[LDA] AuAg, slab model of the (11-20) surface, about 9 Å thick ({110} on the underlying cubic axes): electronic density of states near the Fermi level (within about 0.2 eV) = 0.347 states/eV per atom
[r2SCAN] TiRuO4 [I41md], (110) surface, 9.3 Å film: electronic density of states near the Fermi level (within about 0.2 eV) = 0.530 states/eV per atom
[PBE+D3(BJ)] RuFeCTe [Pmn21], two-dimensional (2D) nanosheet, 1 layer: electronic density of states near the Fermi level (within about 0.2 eV) = 0.818 states/eV per atom, DOS spin polarization near E_F = -27.63 %, maximum site-projected spin moment = 1.381 μ_B
[PBEsol] Ag [Fm-3m], (111) surface, 9.6 Å film: electronic density of states near the Fermi level (within about 0.2 eV) = 0.310 states/eV per atom